{"compound": "tausonite (strontium titanium trioxide)", "system": "Au_i center", "method": "r2SCAN", "distance between Au and its nearest neighbor O in the +1 charge state [Å]": 2.01}
{"compound": "MgZnO2", "space_group": "Pmc21", "system": "Au_Mg center, alloy with an ordered atomic arrangement", "method": "HSE06", "distance between Au and its nearest neighbor O in the -1 charge state [Å]": 2.04, "magnitude of the Au displacement from its lattice site for defect charge -1 [Å]": 0.75}